When the Y4CuTe2Se (001) surface [P2/m] (terminated by a half layer of Te, with 2 Y beneath) is calculated with r2SCAN+rVV10, the E_vac − EF is 4.67 eV.
We ran r2SCAN+rVV10 on the (201) surface of La4Se3S [Cmmm] (ending in La over La2Se3S) and found that its E_vac − EF is 2.30 eV.